Calculated properties

| Crystal | Case | Functional | Remark | Result |
|---|---|---|---|---|
| Si(100)-(2×1), with one Cl on each dimer atom | etch step (*Si)2CCl2 + HCl(g) → (*Si)CHCl2 + *SiCl (HCl breaking the C-Si back bond; once the site has reacted with 1 Cl2; C in place of the reacting Si atom), 1.18 nm² cell | transition-state theory on RPBE//r2SCAN+rVV10 | r2SCAN+rVV10 missed its lab check on barriers; a lower path may exist; includes the strain of a crowded layer | log10 of the reaction rate per free site in s⁻¹ from the gas phase at 1 Torr and 25 °C -43.9; log10 of the reaction rate per free site in s⁻¹ from the gas phase at 1 Torr and 250 °C -23.7; log10 of the reaction rate per free site in s⁻¹ from the gas phase at 1 Torr and 600 °C -12.9 |
| hydroxylated α-cristobalite SiO2(101) with 4.9 single silanols per nm² | reaction O-Hf(OMe)3* + H → O-Hf(OMe)2* + MeOH (ligand's removal by a hydrogen atom; following O-H* + Hf(OMe)4 → O-Hf(OMe)3* + MeOH; the grafted Hf is bonded to one O and one OH of the surface), 1.63 nm² cell | transition-state theory on RPBE//r2SCAN+rVV10 | not checked against measurements; the products lie above the transition state | log10 of the reaction rate per free site in s⁻¹ from the gas at 1 Torr and 100 °C -2.1; log10 of the reaction rate per free site in s⁻¹ from the gas at 1 Torr and 200 °C -0.6; log10 of the reaction rate per free site in s⁻¹ from the gas at 1 Torr and 300 °C 0.3; log10 of the reaction rate per free site in s⁻¹ from the gas at 1 Torr and 400 °C 0.9 |